Formula  Case  Theory  Mean length of its Cl-Hf bonds to the surface (before the kick) [Å]  Bader charge of the kicked Cl (before the kick) [e]  Mean Bader charge of the Hf bonded to it (before the kick) [e]
reconstructed clean m-HfO2(001) surface, subsequently with O exchanged for 2 Cl (2.8 per nm²)  recoil ejection of Cl from the surface, Cl recoil perpendicular to and away from the surface, site 2.26 Å below the outermost atom, 3 Cl–Hf surface bonds, cell area 1.06 nm², 0 K  DFT-r2SCAN  2.85  -0.71  2.55